1. GaEt3 adsorbed on bare TiN(100), associative (non-dissociative) adsorption at 0.86 nm⁻²: rev-vdW-DF2 shortest bond from adsorbate Ga to surface N 2.16 Å